Calculated properties

According to r²SCAN+SOC, Mg$_5$Y [P4/mmm] has a formation energy of 0.0 eV per atom.

According to MACE-MPA-0 (machine-learned potential), Sc$_2$Fe$_2$Al [Immm] has a formation energy of -0.3 eV per atom.

At the PET-OMAD-S (machine-learned potential) level, In$_4$NP$_2$Bi [Pmm2] shows a formation energy of 0.1 eV per atom.

At the r²SCAN+D4 level, KSi [P3m1] shows a formation energy of 0.1 eV per atom.

At the DFT-HSE06 level, TaCuSn [P6$_3$/mmc] shows a formation energy of 0.1 eV per atom.

According to optB88-vdW, PdAuSn [I4mm] has a formation energy of -0.2 eV per atom.

According to DFT-PBEsol, CaZn5S4Te2 [P3m1] has a formation energy of -0.7 eV per atom.

According to DFT-PBEsol, Ba$_3$Sr$_3$As$_2$PBr$_3$ [Cm] has a formation energy of -1.7 eV per atom.

At the DFT-HSE06 level, RuZn$_2$Ge [P6$_3$/mmc] shows a formation energy of -0.2 eV per atom.

At the DFT-PBEsol level, ordered Hf$_{0.5}$Ti$_{0.5}$IrAgGa [P$\bar{4}$m2] shows a formation energy of -0.4 eV per atom.

At the r²SCAN+rVV10 level, TiRhNiAl [F$\bar{4}$3m] shows a formation energy of -0.8 eV per atom.

At the PET-MAD-S 1.6 (machine-learned potential) level, rock-salt zirconium monocarbide [Fm$\bar{3}$m] shows a formation energy of -1.1 eV per atom. When it is measured, the formation enthalpy is -47.7 kcal/mol (298 K).

At the optB86b-vdW level, NbV$_2$Au$_9$ [P$\bar{3}$m1] (remark: doubtful: it includes the strain energy of another functional's geometry) shows a formation energy of 0.1 eV per atom.

At the DFT-r2SCAN level, ordered Rb$_{0.5}$K$_{0.5}$Se$_3$ [C2/m] shows a formation energy of -0.5 eV per atom.

According to PET-OMAD-S (machine-learned potential), ordered GaAs$_{0.25}$Sb$_{0.75}$ [I$\bar{4}$2m] has a formation energy of -0.2 eV per atom.

According to r²SCAN+SOC, Lu$_2$Se$_3$ (lutetium sesquiselenide) [R$\bar{3}$c] has a formation energy of -2.1 eV per atom.

At the vdW-DF-cx level, ordered Ba$_{0.5}$Ca$_{0.5}$N$_6$ [Pm] shows a formation energy of -0.3 eV per atom.

According to PET-MAD-S 1.6 (machine-learned potential), ordered In$_{0.5}$Ga$_{0.5}$BN$_2$ [R3m] has a formation energy of -0.3 eV per atom.

At the DFT (LDA) level, AsSeCl [P2$_1$/m] shows a formation energy of -0.5 eV per atom.

At the DFT-HSE06 level, GaAl3P3Sb [Pmm2] (remark: doubtful: it includes the strain energy of another functional's geometry) shows a formation energy of -0.5 eV per atom.

According to DFT-r2SCAN, InGa3AsN3 [Pm] has a formation energy of -0.3 eV per atom.

At the DFT-PBEsol level, Li2Ga2SeS3 [C2] shows a formation energy of -1.0 eV per atom.

At the DFT-r2SCAN level, LaCuN [P4$_2$/mmc] shows a formation energy of -0.7 eV per atom.

At the DFT-HSE06 level, SrAlInSnO$_6$ [R3] shows a formation energy of -2.2 eV per atom.